{"compound": "AlB₂N₂P", "space_group": "I4̄m2", "method": "DD-RSH-CAM", "calculated lowest direct bandgap [eV]": 2.440}
{"compound": "SiGeO₄", "space_group": "Cc", "system": "+1.6% (001) biaxial strain", "method": "HSE06+BSE", "lowest direct exciton binding energy [eV]": 1.407, "n(589 nm) with excitonic effects": 1.607}
{"compound": "Ba₂Te₂SeS", "space_group": "P1", "system": "(001)-plane biaxial strain: +2.4%, cell clamped out of plane", "method": "GW (G0W0 from r²SCAN)", "calculated band gap [eV]": 2.01}
{"compound": "In₄AsP₃", "space_group": "Pm3̄m", "system": "uniaxially strained by +2% along [110]", "method": "PET-OMat-S (machine-learned potential)", "strain energy per atom [meV atom⁻¹]": 1.911, "applied uniaxial stress (σ > 0 for tension) [GPa]": 1.363}
{"compound": "Ti₂PdAg", "space_group": "Fm3̄m", "method": "r²SCAN+rVV10", "magnetic moment [μB per atom]": 0.62}
{"compound": "Nb₆TeSe", "space_group": "Pm3̄", "method": "vdW-DF3-opt1", "formation energy from the elements [eV per atom]": -0.19}
{"compound": "Cu₃N (cuprous nitride)", "space_group": "Pm3̄m", "system": "+2.4% (110) biaxial strain", "method": "r²SCAN", "strain energy per atom [meV atom⁻¹]": 7.995, "mean in-plane stress (negative in compression) [GPa]": 3.848}
{"compound": "BiIn₂SbTe₆", "space_group": "Pm", "method": "HSE06+D3(BJ)", "calculated band gap [eV]": 0.40}
{"compound": "PbGe₅Si₂", "space_group": "P3m1", "method": "r²SCAN", "formation energy from the elements [eV per atom]": 0.14}
{"compound": "rock-salt sodium bromide", "space_group": "Fm3̄m", "system": "uniaxially strained by -1% along [110]", "method": "LDA+SOC", "effective mass of electrons [mₑ]": 0.30}
{"compound": "GaSeCl", "space_group": "P2₁/m", "method": "rVV10", "lowest zone-centre optic mode frequency (negative when imaginary) [1/cm]": 59.24}
{"compound": "BTeF", "space_group": "R3m", "method": "r²SCAN+D3(BJ)", "remark": "doubtful: two programs disagree under rev-vdW-DF2", "lattice thermal conductivity at room temperature, averaged over x, y and z [W/(m·K)]": 10.63, "κL perpendicular to c at room temperature [W/(m·K)]": 15.00, "lattice thermal conductivity parallel to c (300 K) [W/(m·K)]": 1.896, "average κL at room temperature (isotopically pure) [W/(m·K)]": 10.97}
{"compound": "Cd₂HgZnSe₃S", "space_group": "Pmm2", "system": "+2.4% (001) biaxial strain", "method": "Stillinger-Weber (force field)", "strain energy per atom [meV atom⁻¹]": 8.019, "mean in-plane stress (negative in compression) [GPa]": 2.026}
{"compound": "NbSnS₂Se₂", "space_group": "P3̄m1", "system": "(0001)-plane biaxial strain: +2.4%, cell clamped out of plane", "method": "rVV10", "calculated band gap [eV]": 0.00}
{"compound": "Ta3Cr5", "space_group": "P4/mmm", "method": "mBEEF", "formation energy from the elements [eV per atom]": 0.16}
{"compound": "CdPbF₆", "space_group": "R3̄", "method": "OFR2", "calculated lowest direct bandgap [eV]": 2.426}
{"compound": "V₃C", "space_group": "Cmcm", "method": "r²SCAN", "DOS within ~0.2 eV of EF [states/eV per atom]": 0.482}
{"compound": "Cd₂SnSiAs₄", "space_group": "I4̄", "method": "r²SCAN", "speed of sound (shear waves, polycrystal) [km/s]": 2.355, "θD^el [K]": 263.7}
{"compound": "Pb₃SiO₈", "space_group": "Cmmm", "method": "SCAN+rVV10", "atomic volume [Å³ per atom]": 12.2}
{"compound": "SbGaF₆", "space_group": "R3̄", "system": "keeping the SbAlF₆ lattice", "method": "r²SCAN", "lowest zone-centre optic mode frequency (negative when imaginary) [1/cm]": 107.9}
{"compound": "MgPt₂Ni", "space_group": "Cmmm", "system": "+2.25% shear deformation between [010] and [100]", "method": "r²SCAN", "calculated band gap [eV]": 0.00}
{"compound": "orthorhombic antimony(III) selenide", "space_group": "Pnma", "method": "HSE", "calculated lowest direct bandgap [eV]": 1.428, "lab value": "smallest direct gap = 1.22 eV"}
{"compound": "Ir₅Al₄Ge", "space_group": "P4/mmm", "system": "uniaxially strained by +2% along [110]", "method": "WC", "DOS within ~0.2 eV of EF [states/eV per atom]": 0.366}
{"compound": "BaLa₂Zn₂", "space_group": "Cmmm", "system": "keeping the BaCa₂Zn₂ lattice", "method": "r²SCAN", "lowest zone-centre optic mode frequency (negative when imaginary) [1/cm]": 15.51}